A Ga atom (neighbours O at 1.90, 1.92, 2.04 and 2.05 Å; H at 1.55 Å; nearest metal In at 2.93 Å; 1.55 Å from the defect) at interstitial H (charge -1; as H on metal; nearest metals Ga at 1.5 Å, Zn at 2.7 Å, Ga at 2.8 Å, Ga at 3.0 Å and In at 3.0 Å) in low-density a-InGaZnO₄ (ρ = 5.24 g/cm³) was studied in LAK ΔSCF on r²SCAN geometries (remark: not checked against measurements; a learned potential made the glass; usually not the lowest form at this charge; without the cell's charged background, about 0.2 eV higher per unit of positive charge), where its core-level Ga 2p binding-energy shift (relative to its element's mean in the defect-free film) equals 0.10 eV.